At the r2SCAN shifted to the HSE06 gap level, monoclinic AgPd(BF$_{4}$)$_{2}$ (C2/m) shows a long-wavelength index of refraction of 1.42, an ε$_{inf}$ of 2.01, a n at 589 nm of 1.43, a birefringence in the long-wavelength limit of 0.014, a birefringence at a wavelength of 589 nm of 0.014 and a ν$_{d}$ of 88. At the r2SCAN meta-GGA level, Ti2Co2Ga (P4/mbm) shows an enthalpy of formation of -0.33 eV per atom. At the r2SCAN meta-GGA level, monoclinic Ba$_{9}$Ca$_{3}$Mo$_{4}$N$_{16}$ (P2$_{1}$) shows a mean atomic volume of 19.8 Å3/atom. At the r2SCAN+U+rVV10 level, Cs2KCu2Cl6 (C2/m) shows a shortest Cu–Cl bond length of 2.19 Å, a shortest K–Cl bond length of 3.02 Å and a shortest Cs–Cl bond length of 3.44 Å. At the r2SCAN meta-GGA level, V3Mn3Si2 (R32) shows a resistivity × MFP, worst axis of 14.7 ×10⁻¹⁶ Ω m² and a spin polarisation of the current of -11 %. According to r2SCAN meta-GGA, CsCl-type CeHg has a net magnetic moment μ of 0.00 μB/atom. According to r2SCAN meta-GGA, tetragonal SrCa$_{2}$Zn$_{3}$ (P4/mmm) has a reflectance at 450 nm of 59 %, a reflectance at 550 nm of 57 %, a reflectance at 633 nm of 57 % and a reflectance at 650 nm of 55 %. According to r2SCAN+U, orthorhombic Mn$_{2}$PuO$_{6}$ (Pnnm) has a computed lowest direct bandgap of 0.19 eV and a computed energy gap including spin-orbit interaction of 0.23 eV.